Computed values

1. Y<sub>14</sub>N<sub>9</sub>S<sub>5</sub> (space group R-3m, rhombohedral): r²SCAN volume 16.9 Å³/atom
2. BiAuO3 (space group Pbcm): r²SCAN volume 14.8 Å³/atom
3. In2Ga2Te3 (space group R-3m): rev-vdW-DF2 volume 28.2 Å³/atom
4. MnCo2As (space group Fm-3m): r²SCAN volume 11.8 Å³/atom